First-principles data

Calculations on Zn0.625Mg0.375S0.9375Te0.0625/Ga0.5625Al0.4375As (substrate: GaAs(110)) with HSE06+SOC (remark: this method failed a lab check: barrier for electrons) yield a band offset CBM(Al0.4375Ga0.5625As) − CBM(Zn0.625Mg0.375S0.9375Te0.0625) of 0.362 eV.